Simulation summary

| crystal | symmetry | system | method | remark | result |
|---|---|---|---|---|---|
| Fe3Se4 | Fd-3m | - | r²SCAN | not the ground state | density of states within about 0.4 eV of the Fermi level 0.981 states/eV per atom; spin polarisation near the Fermi level -24.09 % |
| Hf3PtSe8 | P1 | (001) in-plane biaxial strain of -1% | SevenNet-l3i5+D3(BJ) (machine-learned potential) | - | volume 22.8 Å³/atom |